First-principles data

Calculations on interstitial Ar in TaC in Fm-3m (another low site, Ar takes a site of C and pushes that atom out, Ar next to 6 Ta and 6 C, host C displaced off the lattice sites, 0.40 Å from the nearest ideal C site) with r2SCAN meta-GGA yield a minimum Ar-Ta distance of 2.39 Å and a minimum Ar-C distance of 2.43 Å.